| Crystal | Symmetry | System | Theory | Remark | Specific surface energy [J/m²] | experiment |
|---|---|---|---|---|---|---|
| NaInS2 | R-3m | (11-20) surface, 7.6 Å film | MACE-MPA-0 (machine-learned potential) | - | 0.39 | - |
| BiCuSeO | P4/nmm | (100) face, 7.7 Å film | PBE+D4 | doubtful: it includes the strain energy of another functional's geometry | 0.78 | - |
| MgZnO2 | I41/amd | (101) surface, 7.7 Å film | rigid-ion Morse (force field) | - | 1.61 | - |
| CdS (cadmium monosulfide) | P6$_3$/mmc | (11$\bar{2}$0) face, 11.5 Å film | SevenNet-l3i5 (machine-learned potential) | - | 0.20 | - |
| ordered Li$_2$Si$_{0.5}$Ge$_{0.5}$O$_3$ | Cm | (010) face, 4.7 Å film | DFT-PBEsol | - | 0.62 | - |
| ordered Ta$_{0.5}$Nb$_{0.5}$P | Pmm2 | (010) face, 11.6 Å film | SevenNet-0 (machine-learned potential) | - | 2.06 | - |
| SnPtTe$_4$ | C2/m | (100) face, 10.9 Å film | PET-OMat-S (machine-learned potential) | - | -0.01 | - |
| SnSi$_2$CGe$_2$ | Imm2 | (100) face, 3.6 Å film | DFT-PBEsol | - | 0.73 | - |
| rutile titanium(IV) oxide | P4$_2$/mnm | (001) face, 7.3 Å film | MACE-MPA-0 (machine-learned potential) | - | 1.44 | TiO2 (rutile, P42/mnm): mean surface energy = 2.2 J/m² (anhydrous surface) |
| tetragonal tin monophosphide | - | (100) face, 11.5 Å film | PET-OMAD-S (machine-learned potential) | - | 0.74 | - |
| Ba2OS | R-3m | (11-20) surface, 4.1 Å film | optB86b-vdW | doubtful: it includes the strain energy of another functional's geometry | 0.52 | - |
| NiAs-type chromium monoantimonide | - | (10$\bar{1}$0) face, 10.1 Å film | DFT (LDA) | - | 1.40 | - |